Calculated properties

| compound | symmetry | case | method | calculated band gap [eV] | experiment |
|---|---|---|---|---|---|
| Cu2O | Pn-3m | +1.5% uniaxial strain along [110] | r2SCAN meta-GGA | 0.78 | unstrained Cu2O (Pn-3m): band gap = 2.1 eV (298 K) |
| Ag1 F4 Y1 | #123 | - | r2SCAN meta-GGA | 3.09 | - |
| Ga1 In2 Lu2 N5 | #166 | - | optB88-vdW | 0.87 | - |
| α-diarsenic tritelluride | - | - | HSE06+D3(BJ) | 0.51 | band gap = 1.0 eV (298 K) |